DFT results

compound & symmetry & case & method & mh* (harmonic average over directions) [m_e] & elastic strain energy [meV/atom] & uniaxial stress σ (positive in tension) [GPa] \\
\hline
CsPbClBr2 & #123 & -1.5% [100] uniaxial strain & LDA & 0.108 & 1.828 & -1.066 \\